Simulation summary

crystal, space group, case, method, remark, total spin magnetic moment of the cell [μB], largest atomic spin magnetic moment [μB]
HNiOF, #160, "neutral V_Ni center, 28-atom supercell", r2SCAN, -, 14, 1.841
SrRuIrO6, P312, "neutral Sr interstitial, 27-atom cell", r2SCAN+rVV10, doubtful, 5, 1.449
lithium hexafluorogermanate, #136, "Pt_Li center, 1/8 substitution", SCAN+rVV10, -, 1, 0.847
palmierite-type strontium orthovanadate, -, "Sc_Sr center (6-fold site), 1/12 substitution", optPBE-vdW, -, 1.004, 0.131
Na3TeH, #194, "Sb_Te center, 1/6 substitution", HLE17, -, 1, 0.307
Lu2ScAlO6, #12, "Ti_Sc center, 1/4 substitution", r2SCAN, -, 1, 0.718
Li2MgMnF6, R3, "Pt substituting for Li (site 1 of 2), 1 in 8", r2SCAN, -, 21, 4.400
wolframite-type iron vanadate, #13, "neutral vanadium-on-Fe antisite, 24-atom supercell", r2SCAN+rVV10, "not the ground state; doubtful: the moment doesn't fit the electron count, so bands are partly filled on this k-mesh", 15.89, 3.904
ScAlN2, R3m, "neutral N vacancy (next to 3 Al and 1 Sc), 32-atom cell", PBEsol, doubtful, 0.122, 0.012
beta-bismuth niobate, -, "Be_Bi center (6-fold site), 1/4 substitution", LDA, "doubtful: the moment doesn't fit the electron count, so bands are partly filled on this k-mesh", 0.753, 0.106
magnesium metavanadate, #12, "Ti_V center, 1/12 substitution", HISS, -, 1, 0.695
titanium disulfide, #141, "Fe_Ti center, 1/8 substitution", PBEsol, "doubtful: the moment doesn't fit the electron count, so bands are partly filled on this k-mesh", 1.89, 1.569